Simulation summary

A neutral arsenic monovacancy (next to 2 Ga and 2 In) in monoclinic As2GaIn7P6 (Pm) (32-atom cell, from the pure elements) was studied in MS0 (remark: doubtful: it includes the strain energy of another functional's geometry), where its defect formation energy equals 2.80 eV.
A neutral lead monovacancy (next to 1 Se and 5 Te) in triclinic CdPb5Se3Te3 (P1) (24-atom cell, from the pure elements) was studied in LDA, where its defect formation energy equals 1.88 eV.
A neutral Te-on-S antisite (site 3 of 6) in MgZn3S3Te (P3m1) (48-atom cell, from the pure elements) was studied in LDA (remark: doubtful: it includes the strain energy of another functional's geometry), where its defect formation energy equals 0.67 eV.
Within r²SCAN+SOC, a neutral germanium monovacancy (site 3 of 6) in rhombohedral Ge3Si (R3m) (72-atom cell, Ge-rich) (remark: doubtful: it includes the strain energy of another functional's geometry) is found to have a defect formation energy of 2.93 eV.